Simulation summary

With r2SCAN meta-GGA, we obtain for K2(N3)I (space group P4/mbm) a Vzz at the K nucleus of 0.22 ×10²¹ V/m², an asymmetry parameter η of the K EFG tensor of 0.00, an unsigned quadrupole coupling constant (QCC) of K of 0.325 MHz, a frequency of the uppermost K NQR line of 0.163 MHz, a Vzz at the I nucleus of 2.38 ×10²¹ V/m² and an asymmetry parameter η of the I EFG tensor of 0.70.

With r2SCAN meta-GGA, we obtain for Ga7 Ni1 Sr2 (space group P-4m2, #115) a Vzz at the Sr nucleus of -2.18 ×10²¹ V/m², an asymmetry parameter η of the Sr EFG tensor of 0.43, an unsigned quadrupole coupling constant (QCC) of Sr of 16.1 MHz, a frequency of the uppermost Sr NQR line of 2.64 MHz, a Vzz at the Ni nucleus of -0.87 ×10²¹ V/m² and an asymmetry parameter η of the Ni EFG tensor of 0.00.

Calculations on Ru2 Ti3 Zn1 (space group P4/mmm, #123) with r2SCAN meta-GGA yield a Vzz at the Ru nucleus of -0.20 ×10²¹ V/m², an asymmetry parameter η of the Ru EFG tensor of 0.00, an unsigned quadrupole coupling constant (QCC) of Ru of 2.24 MHz, a frequency of the uppermost Ru NQR line of 0.673 MHz, a Vzz at the Zn nucleus of 1.55 ×10²¹ V/m² and an asymmetry parameter η of the Zn EFG tensor of 0.00.

With r2SCAN meta-GGA, we obtain for Al3 Ca2 Pd4 (space group Cmce, #64) a Vzz at the Ca nucleus of 0.77 ×10²¹ V/m², an asymmetry parameter η of the Ca EFG tensor of 0.53, an unsigned quadrupole coupling constant (QCC) of Ca of 0.757 MHz and a frequency of the uppermost Ca NQR line of 0.157 MHz.

Calculations on MgGeI4 (space group C2/m) with r2SCAN+rVV10 yield a Vzz at the Mg nucleus of 0.031 ×10²¹ V/m², an asymmetry parameter η of the Mg EFG tensor of 0.39, an unsigned quadrupole coupling constant (QCC) of Mg of 0.151 MHz, a frequency of the uppermost Mg NQR line of 0.044 MHz, a Vzz at the Ge nucleus of -0.27 ×10²¹ V/m² and an asymmetry parameter η of the Ge EFG tensor of 0.69.

Calculations on Y5ScP6 (space group C2/m) with r2SCAN meta-GGA yield a Vzz at the Sc nucleus of -0.01 ×10²¹ V/m².

Calculations on Li2CN2 (space group I4/mmm) with r2SCAN meta-GGA yield a Vzz at the N nucleus of 1.77 ×10²¹ V/m², an asymmetry parameter η of the N EFG tensor of 0.00, an unsigned quadrupole coupling constant (QCC) of N of 0.876 MHz and a frequency of the uppermost N NQR line of 0.657 MHz.

With r2SCAN+U+rVV10, we obtain for Br8 K3 Mn1 Tl3 (space group R-3m, #166) a Vzz at the K nucleus of 1.16 ×10²¹ V/m², an asymmetry parameter η of the K EFG tensor of 0.52, an unsigned quadrupole coupling constant (QCC) of K of 1.69 MHz, a frequency of the uppermost K NQR line of 0.881 MHz, a Vzz at the Tl nucleus of 6.34 ×10²¹ V/m² and an asymmetry parameter η of the Tl EFG tensor of 0.66.

With r2SCAN meta-GGA, we obtain for Mn2RuIr9 (space group P4/mmm) a Vzz at the Mn nucleus of -1.02 ×10²¹ V/m², an asymmetry parameter η of the Mn EFG tensor of 0.00, an unsigned quadrupole coupling constant (QCC) of Mn of 8.14 MHz and a frequency of the uppermost Mn NQR line of 2.44 MHz.

With r2SCAN+U, we obtain for Fe1 Hf1 O6 Ta1 (space group P42nm, #102) a Vzz at the Fe nucleus of -1.60 ×10²¹ V/m², an asymmetry parameter η of the Fe EFG tensor of 0.63, a Vzz at the Hf nucleus of 15.7 ×10²¹ V/m², an asymmetry parameter η of the Hf EFG tensor of 0.35, an unsigned quadrupole coupling constant (QCC) of Hf of 1283 MHz and a frequency of the uppermost Hf NQR line of 271 MHz.

Calculations on RbKSb2S4 (space group C2) with r2SCAN+rVV10 yield a Vzz at the Rb nucleus of 3.79 ×10²¹ V/m², an asymmetry parameter η of the Rb EFG tensor of 0.51, an unsigned quadrupole coupling constant (QCC) of Rb of 12.2 MHz, a frequency of the uppermost Rb NQR line of 6.38 MHz, a Vzz at the K nucleus of 1.32 ×10²¹ V/m² and an asymmetry parameter η of the K EFG tensor of 0.52.

Calculations on NbMoSe5 (space group P21/m) with r2SCAN+rVV10 yield a Vzz at the Nb nucleus of -3.30 ×10²¹ V/m², an asymmetry parameter η of the Nb EFG tensor of 0.59, an unsigned quadrupole coupling constant (QCC) of Nb of 25.5 MHz, a frequency of the uppermost Nb NQR line of 4.13 MHz, a Vzz at the Mo nucleus of -5.17 ×10²¹ V/m² and an asymmetry parameter η of the Mo EFG tensor of 0.40.

With r2SCAN+rVV10, we obtain for Bi1 Na2 Se4 Sm1 (space group P2/m, #10) a Vzz at the Bi nucleus of 3.90 ×10²¹ V/m², an asymmetry parameter η of the Bi EFG tensor of 0.28, an unsigned quadrupole coupling constant (QCC) of Bi of 39.8 MHz and a frequency of the uppermost Bi NQR line of 6.58 MHz.

Calculations on AgZnPS4 (space group Pna21) with r2SCAN meta-GGA yield a Vzz at the Ag nucleus of 4.17 ×10²¹ V/m², an asymmetry parameter η of the Ag EFG tensor of 0.29, a Vzz at the Zn nucleus of -1.57 ×10²¹ V/m², an asymmetry parameter η of the Zn EFG tensor of 0.72, an unsigned quadrupole coupling constant (QCC) of Zn of 4.63 MHz and a frequency of the uppermost Zn NQR line of 1.28 MHz.

With r2SCAN meta-GGA, we obtain for ordered Hf0.5Ti0.5N (space group R-3m, #166) a Vzz at the Hf nucleus of 0.21 ×10²¹ V/m², an asymmetry parameter η of the Hf EFG tensor of 0.00, an unsigned quadrupole coupling constant (QCC) of Hf of 16.9 MHz, a frequency of the uppermost Hf NQR line of 3.61 MHz, a Vzz at the Ti nucleus of -0.10 ×10²¹ V/m² and an asymmetry parameter η of the Ti EFG tensor of 0.00.

Calculations on Pt1 Zn11 Zr1 (space group C2/m, #12) with r2SCAN meta-GGA yield a Vzz at the Zr nucleus of -1.82 ×10²¹ V/m², an asymmetry parameter η of the Zr EFG tensor of 0.42, an unsigned quadrupole coupling constant (QCC) of Zr of 7.73 MHz and a frequency of the uppermost Zr NQR line of 2.24 MHz.

Calculations on ScGaGe (space group Cmmm) with r2SCAN meta-GGA yield a Vzz at the Sc nucleus of 0.91 ×10²¹ V/m², an asymmetry parameter η of the Sc EFG tensor of 0.55, an unsigned quadrupole coupling constant (QCC) of Sc of 4.84 MHz, a frequency of the uppermost Sc NQR line of 1.01 MHz, a Vzz at the Ge nucleus of 14.6 ×10²¹ V/m² and an asymmetry parameter η of the Ge EFG tensor of 0.58.

With r2SCAN+rVV10, we obtain for ordered Rb0.5Li0.5HgBr3 (space group P1, #1) a Vzz at the Rb nucleus of 2.47 ×10²¹ V/m², an asymmetry parameter η of the Rb EFG tensor of 0.61, an unsigned quadrupole coupling constant (QCC) of Rb of 7.99 MHz, a frequency of the uppermost Rb NQR line of 4.24 MHz, a Vzz at the Li nucleus of 0.068 ×10²¹ V/m² and an asymmetry parameter η of the Li EFG tensor of 0.52.

With r2SCAN meta-GGA, we obtain for Ag1 Al1 O8 Si3 (space group P-1, #2) a Vzz at the Ag nucleus of 8.40 ×10²¹ V/m², an asymmetry parameter η of the Ag EFG tensor of 0.73, a Vzz at the Al nucleus of -0.71 ×10²¹ V/m², an asymmetry parameter η of the Al EFG tensor of 0.20, an unsigned quadrupole coupling constant (QCC) of Al of 2.53 MHz and a frequency of the uppermost Al NQR line of 0.753 MHz.

With r2SCAN meta-GGA, we obtain for Al4 La1 Y3 (space group P4/mmm, #123) a Vzz at the La nucleus of -1.60 ×10²¹ V/m², an asymmetry parameter η of the La EFG tensor of 0.00, an unsigned quadrupole coupling constant (QCC) of La of 7.95 MHz, a frequency of the uppermost La NQR line of 1.70 MHz, a Vzz at the Al nucleus of 0.12 ×10²¹ V/m² and an asymmetry parameter η of the Al EFG tensor of 0.55.

With r2SCAN meta-GGA, we obtain for Ba1 O9 Rb4 Si3 (space group Ama2, #40) a Vzz at the Ba nucleus of -6.53 ×10²¹ V/m², an asymmetry parameter η of the Ba EFG tensor of 0.28, an unsigned quadrupole coupling constant (QCC) of Ba of 37.3 MHz and a frequency of the uppermost Ba NQR line of 18.9 MHz.

Calculations on Cu1 Ni4 Sn2 Y1 (space group R-3m, #166) with r2SCAN meta-GGA yield a Vzz at the Sn nucleus of 9.82 ×10²¹ V/m² and an asymmetry parameter η of the Sn EFG tensor of 0.00.

With r2SCAN meta-GGA, we obtain for Co4 Fe1 Ga2 V1 (space group R-3m, #166) a Vzz at the Ga nucleus of -0.97 ×10²¹ V/m², an asymmetry parameter η of the Ga EFG tensor of 0.00, an unsigned quadrupole coupling constant (QCC) of Ga of 4.00 MHz and a frequency of the uppermost Ga NQR line of 2.00 MHz.

Calculations on B4 Co4 Mg1 (space group P42/nmc, #137) with r2SCAN meta-GGA yield a Vzz at the Mg nucleus of -1.59 ×10²¹ V/m², an asymmetry parameter η of the Mg EFG tensor of 0.00, an unsigned quadrupole coupling constant (QCC) of Mg of 7.66 MHz, a frequency of the uppermost Mg NQR line of 2.30 MHz, a Vzz at the Co nucleus of -1.35 ×10²¹ V/m² and an asymmetry parameter η of the Co EFG tensor of 0.42.